{"compound": "Pt2IrNiSi4", "space_group": "Pm", "method": "DFT (PBE)", "theoretical energy gap [eV]": 0.0}
{"compound": "ZrSi2O6", "space_group": "C222, no. 21", "system": "under 4 GPa pressure", "method": "HSE06@PBE", "theoretical energy gap [eV]": 6.8}
{"compound": "Hf3S5Se", "system": "atomically thin sheet, ε_biax = -0.75% in plane", "method": "RPBE", "theoretical energy gap [eV]": 1.2}
{"compound": "BeZn2S2Se", "space_group": "P3m1, no. 156", "method": "PBE0@PBE", "theoretical energy gap [eV]": 3.6}